DFT results

* Ca3In2As4 (space group Pnnm), -1.5% (010) biaxial strain: GGA-PBEsol (remark: doubtful) energy relative to the unstrained cell 3.992 meV/atom
* ordered Sn0.5Si0.5O2 (space group Cmmm): PET-OMat-S+D3(BJ) (machine-learned potential) lowest optical phonon at the zone centre (negative if imaginary) 114.2 cm⁻¹